PBEsol+SOC predicts that cubic ScTiMn$_4$ (F$\bar{4}$3m) has a net spin moment of 0.3 μB per atom.